Calculated properties

| crystal | space group | case | functional | remark | ΔEf [eV] |
|---|---|---|---|---|---|
| WTaS3Te | P3m1 | V_W^{0}, pure-element reservoirs, 24-atom supercell | rev-vdW-DF2 | - | 3.07 |
| AlInCuO4 | R3m | V_O^{0} (next to 1 Cu and 3 In), pure-element reservoirs, 28-atom supercell | GGA-PBEsol | - | 3.44 |
| Bi4Sb2Te9 | - | neutral Bi-on-Te antisite (next to 3 Bi) in a sheet, 30-atom cell, from the pure elements | r2SCAN+rVV10 | doubtful: it includes the strain energy of another functional's geometry | 1.21 |
| Re2C | P63/mmc | C_Re^{0}, Re-rich limit, 24-atom supercell | GGA-PBEsol | - | 6.65 |
| NbTaLi2S6 | R3 | V_Li^{0} (site 1 of 2), pure-element reservoirs, 30-atom supercell | GGA-PBEsol | - | 3.13 |
| GeSi7 | Pm | V_Si^{0} (site 4 of 7), Ge-rich limit, 32-atom supercell | AM05 | doubtful: it includes the strain energy of another functional's geometry | 3.62 |
| Fe (iron) | Fm-3m | H_i^{0}, pure-element reservoirs, 27-atom supercell | GGA-PBEsol | - | -0.10 |
| TiTaNbC3 | Pm | neutral O interstitial, 24-atom cell, from the pure elements | r²SCAN | doubtful: it includes the strain energy of another functional's geometry | 2.54 |
| Bi3SbSeTe5 | P1 | neutral Bi vacancy (site 2 of 3), 30-atom cell, from the pure elements | PET-MAD-S 1.6+D3(BJ) (machine-learned potential) | - | 2.02 |
| ScLuSi2O7 | C2 | V_O^{0} (site 2 of 4), pure-element reservoirs, 33-atom supercell | SevenNet-0 (machine-learned potential) | - | 6.60 |
| GeSb2SeTe3 | - | V_Te^{0} (next to 3 Ge and 3 Sb) in a sheet, pure-element reservoirs, 28-atom supercell | GGA-PBEsol | doubtful | 1.68 |
| AlGa3O6 | Cm | V_Ga^{0} (site 1 of 3), pure-element reservoirs, 30-atom supercell | MACE-MPA-0 (machine-learned potential) | - | 9.51 |
| LiB2C4 | Amm2 | V_C^{0} (site 1 of 3), pure-element reservoirs, 28-atom supercell | GGA-PBE | doubtful: it includes the strain energy of another functional's geometry | 2.23 |
| MgSnSb2 | R3m | neutral Cu interstitial, 28-atom cell, from the pure elements | r2SCAN+rVV10 | doubtful: it includes the strain energy of another functional's geometry | 0.24 |
| Al4Sb3P | P-43m | Sb_i^{0}, pure-element reservoirs, 32-atom supercell | GGA-PBE | doubtful: it includes the strain energy of another functional's geometry | 3.50 |
| KSbP2S7 | C2 | V_S^{0} (site 1 of 4), pure-element reservoirs, 33-atom supercell | AM05 | doubtful: it includes the strain energy of another functional's geometry | 0.58 |